Calculated properties

ordered AlSb0.5As0.5 in P3m1, no. 156, with the lattice vectors of Ga2SbAs
functional: HSE
theoretical band gap: 0.94 eV

Ta3CN2 in Amm2, no. 38, under biaxial strain of -3.6% in the (001) plane, other dimensions fixed
functional: RPBE
density of states within about 0.2 eV of the Fermi level: 0.203 states/eV per atom

Fe3NiB2 in Fmm2, no. 42, -1% uniaxial deformation along [001]
functional: GGA-PBEsol
magnetic moment: 0.97 μB/atom

ordered Ge0.125Si0.875 in Pm, no. 6, -1.2% uniaxial deformation along [001]
functional: B3PW91
theoretical band gap: 1.36 eV

SrBi2 in Cmcm, no. 63, with the lattice vectors of CaBi2
functional: DFT-LDA
remark: doubtful
density of states within about 0.2 eV of the Fermi level: 0.381 states/eV per atom

VSnSe4, 2D sheet, -1% in-plane uniaxial strain perpendicular to the shortest lattice vector
functional: GGA-PBEsol
remark: doubtful
spin polarisation near the Fermi level: 37.78 %
largest spin moment on one atom: 0.639 μB

gallium(III) antimonide-I
functional: r²SCAN
volume: 28.8 Å³/atom

RuNi in P4/mmm
functional: PW91
volume: 12.4 Å³/atom

Ba2YTaF12 in C222, no. 21, +2% uniaxial deformation along [010]
functional: AM05
remark: doubtful
hole mass (harmonic mean over directions): 5.404 m_e

Ga5InN6 in P3m1, no. 156, (0001) biaxial strain, ε = +1%
functional: GGA-PBEsol
theoretical smallest direct gap: 0.798 eV

Pt2Co3Ni3 in P4mm, no. 99
functional: LAK
remark: doubtful: it includes the strain energy of another functional's geometry
formation energy: -0.11 eV/atom

TaSi7C8 in R3m, no. 160
functional: SevenNet-0 (machine-learned potential)
lowest optical phonon at the zone centre (negative if imaginary): 60.13 cm⁻¹